Simulation summary

Task: estimate the DFT-PBEsol result for fluorine at the Σ17 (530)[001] symmetric tilt boundary of bcc Mo (one solute atom per 0.87 nm²) (remark: only its sign in r2SCAN was checked against measurements).
Answer: Rice-Wang embrittlement energy per solute atom, signed negative for embrittlers and positive for cohesion enhancers, solute at its lowest-energy site on either fracture surface -3.39 eV

Q: What does DFT-PBEsol give for Eu-doped, O-deficient tetragonal HfO₂ (P42/nmc) with Eu on 12.5% of cation sites and compensating vacancies on 3.12% of O sites (stress-free, one quasi-random Hf28Eu4O62 cell) (remark: the same calculation in r2SCAN+rVV10 missed its lab check; the tetragonal cell is distorted, and is tetragonal only on average)?
A: The one third of the trace of the static dielectric tensor at fixed strain is 31.4, the smallest principal static relative permittivity, strain-clamped is 28.3, the ε2^S (static, ε1^S ≤ ε2^S ≤ ε3^S, principal values) is 30.1 and the highest principal static relative permittivity at constant strain is 36.0.

Task: estimate the rev-vdW-DF2 result for the fragmentation of surface-bound CHCC into surface-bound CH and C2 on silicon-terminated CoSi₂(111) with 16.1 predeposited silicon atoms per square nanometer (1.12 nm² cell) (remark: this method missed its lab check on clean surfaces' barriers; the barrier may be too high, as the path starts above the reactants' lowest state; the surface itself rearranges; the products may have a lower form, or attract).
Answer: reverse barrier referenced to the products adsorbed separately 0.70 eV

Task: estimate the RPBE result for adsorbed Sn cluster of size n = 2 on Co(0001) (lowest heaped or upright form).
Answer: r_min(Sn-Sn) within the cluster 2.77 Å, min. distance to a surface cobalt atom 2.58 Å, cluster net charge from Bader analysis 0.19 e, μ_spin(cluster), Hirshfeld 1.1 μB and cluster–support adhesion energy, E_adh (gas-phase cluster fixed in the adsorbed geometry as reference, positive for binding) 2.50 eV

Task: estimate the CCSD(T)//ωB97X-D3(BJ) result for the gas-phase dissociative ionization e⁻ + Ir(C4H6) → Ir⁺ + 1,3-C4H6 + 2 e⁻ (ligand: butadiene) (remark: not checked against measurements; a large triples correction; includes a large, rough spin-orbit shift; a ground state's spin is unsure).
Answer: thermodynamic threshold (T = 0 K) 10.95 eV

Task: estimate the r²SCAN+rVV10 result for the reaction Si-O + H2S → Si-SH + H-O of one molecule with one Si-O bond in organosilicate glass (SiCOH) with two methyl groups to three Si (modelled as Si27C18O45H54) (at one 1.62 Å bond picked as typical, with the attacked Si bonded to 4 O, and the leaving O to 2 Si at an angle of 139° to the bond, at the transition state) (remark: the glass is a bond-switching model).
Answer: Bader charge on Si at the site of attack 3.18 e, Bader charge on the leaving O atom -1.54 e, Bader charge of the sulfur from the molecule -0.53 e and Bader effective charge of the H atom that undergoes transfer 0.57 e

Task: estimate the ωB97X-D3(BJ) result for gaseous HfMeF3 (name: trifluoro(methyl)hafnium).
Answer: ZPVE 1.101 eV, lowest normal-mode frequency (harmonic) 70 cm⁻¹ and max. harmonic vib. freq. 3122 cm⁻¹

Task: estimate the rev-vdW-DF2 result for *SiIOH → *OH + *SiI on the Si-terminated (110) facet of Mo₃Si (remark: this method missed its lab check).
Answer: forward activation barrier from the adsorbed reactant 0.56 eV

Q: What does ωB97X-D3(BJ) give for gaseous InMe2Et⁻ (doublet, anion of: ethyldimethylindium)?
A: The ZPVE is 3.609 eV.

Task: estimate the ωB97X-D3(BJ) result for gaseous NiCl2(OMe2) (name: dichloro(dimethyl ether)nickel).
Answer: Hirshfeld charge q(Ni) 0.38 e, Hirshfeld charge on each Cl atom -0.28 e, Hirshfeld charge on the dimethyl ether ligand 0.19 e, net Hirshfeld spin population at the Ni site 1.72, Hirshfeld spin population per Cl atom 0.12 and Hirshfeld spin population on the dimethyl ether ligand 0.05

Q: What does RPBE//rev-vdW-DF2 give for the reaction CHC* → C2* + H* on Si-terminated tetragonal WSi2(112) (remark: not checked against measurements)?
A: The ΔE_rxn (species adsorbed separately) is 1.01 eV.

Task: estimate the LAK on r²SCAN geometries result for an O atom (bonded to 2 In and 1 Ga; 3.22 Å from the defect) at an O vacancy (charge 0; the missing O was bonded to 1 In and 3 Zn; nearest metals Zn at 1.5 Å, Zn at 1.6 Å, In at 2.0 Å, Zn at 3.1 Å and Ga at 3.6 Å) in amorphous InGaZnO_x (In/Ga/Zn molar ratio 2/1/2) (remark: such values missed their lab check; a learned potential made the glass).
Answer: ¹⁷O quadrupole coupling constant (C_Q) 3.85 MHz